{"formula": "gamma-indium monoselenide", "sg": "#160", "case": "freestanding sheet, 1-layer", "xc": "PBE+D3(BJ)", "cleavage energy [J/m2]": 0.3}